compound  system  theory  remark  mean oxygen-molybdenum bond length to the surface [angstrom]  mean carbon-molybdenum bond length to the surface [angstrom]  mean Bader charge of the largest adsorbed fragment of a molecule [e]  inhibitor-induced change in the dipole moment of the cell, relative to the uninhibited surface, positive if its positive end points away from the surface [e Å]
bare molybdenum(110)  full inhibitor layer of CF3COOH (bound by CF3COOH → C2OF3* + O* + ½ H2), 1.54 nm² supercell, coverage of 3.9 molecules/nm²  r²SCAN+rVV10  the first product reacted further  2.18  2.26  -1.19  -1.21